Calculations on a sulfur adatom on tungsten (211) with PBEsol yield a distance to the nearest W atom (at its lowest site) of 2.39 Å, a height above the clean surface's outermost atom (at its lowest site) of 1.32 Å, a Bader charge (at its lowest site) of -0.84 e and a magnitude of its Hirshfeld spin moment (at its lowest site) of 0.00 μB.